Simulation summary

With DFT (PBEsol), we obtain for a film with its surfaces parallel to the (10-10) planes of Au5Al (approximately 13 Å in thickness, {11-20}-oriented with respect to the parent hexagonal axes) (remark: doubtful) a work function of 5.05 eV.

Calculations on Mg4MnNi7 (space group P2/m) (distant dopant pair) with hybrid DFT (HSE06) (remark: doubtful) yield a degree of spin polarisation around E_F of -5.27 % and a total spin magnetic moment of the cell of 15.06 μB.

With r2SCAN+SOC, we obtain for the Zn_Ag defect in Zr2AuAg (space group I4/mmm) (1/8 substitution) (remark: doubtful: it includes the strain energy of another functional's geometry) a substitution energy E_sub of -0.48 eV.

Calculations on InGaAs2 (space group Pmc21) with hybrid DFT (HSE06) yield a calculated minimum direct band gap of 0.663 eV. Measurements on Ga0.5In0.5As (alloy, F-43m) find a band gap of 0.81 eV.